(101)-oriented α-cristobalite SiO2 with a single-silanol surface concentration of 4.9 × 10¹⁴ cm⁻², intact adsorbed GeF4, coverage 0.61 per nm²; r²SCAN on r²SCAN+rVV10 geometries (remark: at best metastable, as a reacted form is lower); ΔVL on adsorption with respect to the adsorbate-free substrate 0.47 eV